With DFT-PBEsol, we obtain for Hf2O (Pnnm) an average volume per atom of 14.9 A^3/atom.